crystal & symmetry & system & method & remark & result \\
\hline
sulfuric anhydride & P2$_{1}$/c, #14 & Sb substituting for S, 25% Sb & LDA & - & net spin magnetization integrated over the cell 1 Bohr magnetons; maximum spin magnetic moment on a single atom 0.526 Bohr magnetons \\
Ba$_{2}$OsH$_{6}$ & Fm-3m, #225 & neutral vacancy on the Ba sublattice, 36-atom cell & r2SCAN & - & net spin magnetization integrated over the cell 2 Bohr magnetons; maximum spin magnetic moment on a single atom 0.495 Bohr magnetons \\
tetragonal strontium titanium oxide & I4/mcm, #140 & W substituting for Sr, 1 in 8 & PBEsol & - & net spin magnetization integrated over the cell 3.96 Bohr magnetons \\
Ga7AlP7As & Cm & Ge substituting for P (site 1 of 7), 1 in 14 & r2SCAN & doubtful & net spin magnetization integrated over the cell 0.333 Bohr magnetons; maximum spin magnetic moment on a single atom 0.070 Bohr magnetons \\
beta-cristobalite silicon(IV) oxide & I-42d, #122 & neutral vacancy on the Si sublattice, 24-atom cell & r2SCAN & - & net spin magnetization integrated over the cell 4 Bohr magnetons; maximum spin magnetic moment on a single atom 0.741 Bohr magnetons \\
calcium hexafluoroplatinate(IV) & R-3, #148 & Ga substituting for Pt, 1 in 4 & N12 & doubtful & net spin magnetization integrated over the cell 0.005 Bohr magnetons; maximum spin magnetic moment on a single atom 0.010 Bohr magnetons \\
Cs$_{4}$Ti$_{3}$S$_{14}$ & C2/c, #15 & Nb substituting for Ti (8-fold site), 1 in 6 & PBEsol & - & net spin magnetization integrated over the cell 1 Bohr magnetons; maximum spin magnetic moment on a single atom 0.312 Bohr magnetons \\
β-B2O3 & Cmc21 & P substituting for O (3-fold site), 1 in 18 & r2SCAN+D3(BJ)-ATM & - & net spin magnetization integrated over the cell 1 Bohr magnetons; maximum spin magnetic moment on a single atom 0.318 Bohr magnetons \\
Mg$_{4}$IrPtSn$_{2}$ & P-6m2, #187 & Mn substituting for Ir, 1 in 4 & LDA & doubtful & net spin magnetization integrated over the cell 2.021 Bohr magnetons \\
Cu2CdSnTe4 & I-42m & Mo substituting for Cd, 1 in 4 & HSE06 & doubtful & net spin magnetization integrated over the cell 2 Bohr magnetons \\
NaAlSe2 & I-42d & Br substituting for Se, 1 in 16 & mTASK & - & net spin magnetization integrated over the cell 0.996 Bohr magnetons; maximum spin magnetic moment on a single atom 0.150 Bohr magnetons \\
MnCrF$_{5}$ & C2/c, #15 & Cd substituting for Cr, 16.7% Cd & r2SCAN+rVV10 & - & net spin magnetization integrated over the cell 44 Bohr magnetons; maximum spin magnetic moment on a single atom 4.243 Bohr magnetons \\
YFeF$_{6}$ & - & Co substituting for Fe in a sheet, 16.7% Co & PBEsol & - & net spin magnetization integrated over the cell 29 Bohr magnetons; maximum spin magnetic moment on a single atom 4.050 Bohr magnetons \\
KTlI2 & R-3m & Pb substituting for Tl, 1 in 7 & rVV10 & doubtful: the moment doesn't fit the electron count, so bands are partly filled on this k-mesh & net spin magnetization integrated over the cell 0.753 Bohr magnetons; maximum spin magnetic moment on a single atom 0.313 Bohr magnetons \\
In$_{3}$Ga$_{2}$P$_{5}$ & C2, #5 & neutral vacancy on the In sublattice (site 2 of 2), 30-atom cell & r2SCAN-L & doubtful: the moment doesn't fit the electron count, so bands are partly filled on this k-mesh & net spin magnetization integrated over the cell 2.789 Bohr magnetons; maximum spin magnetic moment on a single atom 0.309 Bohr magnetons \\
Cu2NiSnO4 & P2/m & Cd substituting for Cu (site 1 of 2), 1 in 8 & BEEF-vdW & doubtful: the moment doesn't fit the electron count, so bands are partly filled on this k-mesh & net spin magnetization integrated over the cell 7.722 Bohr magnetons; maximum spin magnetic moment on a single atom 1.516 Bohr magnetons \\
TlGeSbBr$_{6}$ & P312, #149 & neutral Cu interstitial, 27-atom cell & PBEsol+D3 & doubtful: the moment doesn't fit the electron count, so bands are partly filled on this k-mesh & net spin magnetization integrated over the cell 0.739 Bohr magnetons; maximum spin magnetic moment on a single atom 0.061 Bohr magnetons \\
NiB$_{2}$VO$_{6}$ & R-3, #148 & Cr substituting for Ni, 1 in 4 & HSE06 & not the ground state & net spin magnetization integrated over the cell 14 Bohr magnetons; maximum spin magnetic moment on a single atom 2.644 Bohr magnetons \\
ZrS3 & P21/m & Y substituting for Zr, 1 in 8 & r2SCAN+D3(BJ) & - & net spin magnetization integrated over the cell 0.997 Bohr magnetons; maximum spin magnetic moment on a single atom 0.079 Bohr magnetons \\
In2SeS & - & neutral In vacancy (next to 1 In, 2 S and 1 Se) in a sheet, 32-atom cell & r2SCAN & - & net spin magnetization integrated over the cell 1 Bohr magnetons; maximum spin magnetic moment on a single atom 0.127 Bohr magnetons \\
barium orthothiosilicate & P2$_{1}$/m, #11 & Ga substituting for Si, 1 in 4 & r2SCAN & doubtful & net spin magnetization integrated over the cell 0.925 Bohr magnetons \\
yttrium orthoscandate & Pnma, #62 & Ti substituting for Sc, 1 in 8 & PBEsol & - & net spin magnetization integrated over the cell 1 Bohr magnetons; maximum spin magnetic moment on a single atom 0.612 Bohr magnetons \\
zincblende magnesium selenide & - & Cr substituting for Mg, 12.5% Cr & Hartree-Fock & - & net spin magnetization integrated over the cell 4 Bohr magnetons; maximum spin magnetic moment on a single atom 3.777 Bohr magnetons \\
Zn$_{4}$SSe$_{3}$ & P-4m2, #115 & As substituting for Se (site 2 of 2), 1 in 12 & r2SCAN+D3(BJ)-ATM & doubtful & net spin magnetization integrated over the cell 0.333 Bohr magnetons; maximum spin magnetic moment on a single atom 0.099 Bohr magnetons \\
sodium metatantalate & Cmcm, #63 & neutral Ta antisite on the Na site (4-fold site), 40-atom cell & PBEsol & doubtful: the moment doesn't fit the electron count, so bands are partly filled on this k-mesh & net spin magnetization integrated over the cell 1.483 Bohr magnetons; maximum spin magnetic moment on a single atom 0.925 Bohr magnetons \\
triclinic CaSi$_{2}$O$_{5}$ & - & vanadium substituting for Si (site 5 of 5), 1 in 8 & r2SCAN & - & net spin magnetization integrated over the cell 1 Bohr magnetons; maximum spin magnetic moment on a single atom 0.774 Bohr magnetons \\
MgY$_{2}$HfO$_{6}$ & R3, #146 & neutral Y antisite on the Hf site, 40-atom cell & r2SCAN-L & - & net spin magnetization integrated over the cell 1 Bohr magnetons; maximum spin magnetic moment on a single atom 0.113 Bohr magnetons \\
Hf$_{2}$Ti$_{2}$VN$_{5}$ & R-3m, #166 & P substituting for N (next to 6 Hf), 6.67% P & PBEsol & - & net spin magnetization integrated over the cell 0.081 Bohr magnetons \\
Al$_{3}$AsSb$_{2}$ & P6$_{3}$mc, #186 & neutral vacancy on the Al sublattice (next to 3 As and 1 Sb), 48-atom cell & PBEsol & doubtful: the moment doesn't fit the electron count, so bands are partly filled on this k-mesh & net spin magnetization integrated over the cell 0.777 Bohr magnetons; maximum spin magnetic moment on a single atom 0.099 Bohr magnetons \\
MnHgC$_{4}$N$_{4}$Se$_{4}$ & P1, #1 & S substituting for Se, 1 in 8 & LDA & - & net spin magnetization integrated over the cell 10 Bohr magnetons; maximum spin magnetic moment on a single atom 4.590 Bohr magnetons \\
LiNbO3-type ZnSnO3 & R3c & Mn substituting for Sn, 1 in 8 & LDA+U & - & net spin magnetization integrated over the cell 3 Bohr magnetons; maximum spin magnetic moment on a single atom 3.058 Bohr magnetons \\
wurtzite CdSe & P63mc & Ti substituting for Cd, 12.5% Ti & DD-RSH-CAM & - & net spin magnetization integrated over the cell 2 Bohr magnetons; maximum spin magnetic moment on a single atom 1.644 Bohr magnetons \\